Calculated properties

## 5-layer stack of MoS2 in AbA CaC AbA CaC AcA stacking, stacking listed bottom to top, anions in uppercase
r²SCAN+rVV10 results
remark: not checked against measurements
mean on-site electrostatic potential of layer 5 with respect to that of layer 4 (layers labeled from the bottom): -7.7 mV
Δn<sub>e</sub> transferred upwards from layer 4 to layer 5: 0.10 ×10¹² cm⁻²